Computed values

- sodium oxide (Na2O) in Fm-3m, cubic, [111] axis strained uniaxially by -2.4%: LDA theoretical E_gap 2.19 eV